Simulation summary

Within HSE06, the B_C-Hᵢ complex in 4H-carborundum (4H polytype, charge -1, spin 1/2, on the quasi-cubic site of C, about Cs symmetry, nucleus: C with 4 Si at 1.87 to 1.89 Å, 3.44 Å from the atom with the most spin) (remark: this charge is never the stable one) is found to have a principal ¹³C hyperfine coupling constant of smallest magnitude of 31.3 MHz, a ¹³C hyperfine principal value A2 (intermediate in magnitude) of 31.6 MHz, a largest-magnitude principal value of the ¹³C hyperfine tensor of 38.2 MHz and a core contribution to A_iso(¹³C) of -1.68 MHz.